First-principles data

With PBE+D3(BJ), we obtain for NbCl5 (niobium pentachloride) [Cmcm] an energy relative to the I4/m structure of 336.6 meV/atom. With CHGNet 0.3.0 (machine-learned potential), we obtain for Sr2ZrTiO6 [P4mm] an energy relative to the I4/m structure of 28.20 meV/atom. Calculations on SnS2 (tin disulfide) [P63/mmc] with PBEsol+D3(BJ) (remark: doubtful: it includes the strain energy of another functional's geometry) yield an energy relative to the I4/m structure of 106.9 meV/atom.